Computed values

clean (111) surface of copper in comparison with amorphous SiO₂ bearing 4.1 OH per square nanometer, initial uptake of methoxo(methyl)bis(methylcyclopentadienyl)hafnium after the inhibitor 3-hexyne (100 Pa; a layer with a one-molecule gap in each cell wherever it stays), precursor at 10 Pa
functional: transition-state theory on optB88-vdW//r2SCAN+rVV10 (no better than guessing on published processes)
remark: r2SCAN+rVV10 missed its lab check on sticking probabilities; first steps on ideal surfaces, not a film's selectivity; one patch of a glass that a learned potential made; the limits are for a further step that takes 1 s or no time; the reference surface relaxed to a lower form; the slab has a lower form; this approach missed its lab check on selectivity
lower limit of the common logarithm of the Cu(111)-to-SiO₂ uptake-rate ratio at 150 °C: -10.3
lower limit of the common logarithm of the Cu(111)-to-SiO₂ uptake-rate ratio at 250 °C: -9.7
lower limit of the common logarithm of the Cu(111)-to-SiO₂ uptake-rate ratio at 350 °C: -9.2
upper limit of log10 of the uptake rate on Cu(111) over that on SiO₂ at 150 °C: -2.1
upper limit of log10 of the uptake rate on Cu(111) over that on SiO₂ at 250 °C: -3.1
upper limit of log10 of the uptake rate on Cu(111) over that on SiO₂ at 350 °C: -3.6